Formula & Symmetry & Case & lab value & Method & Result \\
\hline
ordered Ba$_{0.75}$Sr$_{0.25}$TiO$_{3}$ & I4mm, no. 107 & substitutional Al on the Ti site & - & the study of a defect (r2SCAN, against HSE06's band edges) & dopant formation energy ΔE$_{f}$ at E$_{F}$ = E$_{VBM}$ + E$_{g}$/2 0.27 eV \\
InHgAg$_{6}$ & Amm2, no. 38 & - & - & r2SCAN meta-GGA & G-modulus 23 GPa; Young's modulus (Y) 64 GPa \\
Zn$_{2}$Au$_{6}$Pd & P4$_{2}$/mnm, no. 136 & - & - & r2SCAN meta-GGA & compression modulus 150 GPa \\
TaCu$_{2}$CsSe$_{4}$ & Ama2, no. 40 & - & - & r2SCAN+rVV10 & net magnetization 0.0 Bohr magnetons per atom \\
MgGeP$_{2}$ & I$\bar{4}$2d, no. 122 & substitutional Si on the P site & - & the study of a defect (r2SCAN, along one configuration coordinate) & HR factor of the defect 6.8; acceptor-related photoluminescence bandwidth (room temperature) 0.27 eV \\
BeHg$_{7}$Tl$_{24}$Br$_{40}$ & I$\bar{4}$m2, no. 119 & - & - & HSEsol & calculated band gap with SOC 2.55 eV; ρ 6.97 g/cm3; ΔE vs. competing phases 20 meV/atom \\
InAl2P3 & Imm2 & - & - & r2SCAN meta-GGA & compression modulus 83 GPa \\
Nb3Sb2Te5 & Pm-3m & no spin & - & r2SCAN+rVV10 & ρ 8.04 g/cm3; energy of cohesion 4.34 eV per atom \\
Al$_{2}$GaN$_{3}$ & Cm, no. 8 & - & - & r2SCAN meta-GGA & G-modulus 126 GPa; Young's modulus (Y) 313 GPa \\
CaFe2O4-type Gd$_{2}$BaO$_{4}$ & - & - & - & r2SCAN meta-GGA & V/N 16 Å^3/atom \\
Mo$_{8}$InLa$_{15}$O$_{48}$ & Cm, no. 8 & - & - & HSE06 hybrid DFT & net magnetization 0.0 Bohr magnetons per atom \\
Nb$_{24}$Hf$_{8}$C$_{31}$F & Pm$\bar{3}$m, no. 221 & spin polarization neglected & - & r2SCAN meta-GGA & ρ 9.04 g/cm3; energy of cohesion 7.71 eV per atom; total density of states (TDOS) at E$_{F}$ 0.362 per eV per atom \\
wurtzite-stannite ZnCu$_{2}$GeS$_{4}$ & - & - & density = 4.35 g/cm³ (orthorhombic wurtz-stannite, calculated from X-ray cell) & r2SCAN+rVV10 & ρ 4.46 g/cm3; ΔE vs. competing phases 6 meV/atom; energy of cohesion 3.85 eV per atom \\
ZrY$_{2}$O$_{5}$ & Cmcm, no. 63 & - & - & r2SCAN meta-GGA & G-modulus 50 GPa; Young's modulus (Y) 136 GPa \\
HfTe$_{3}$ (001) & P2$_{1}$/m, no. 11 & - & - & r2SCAN+rVV10 & specific surface energy 0.2 J m⁻² \\
GaMnRbF$_{6}$ & Pnma, no. 62 & - & - & HSE06 hybrid DFT & calculated smallest direct gap 4.74 eV; calculated band gap with SOC 4.69 eV \\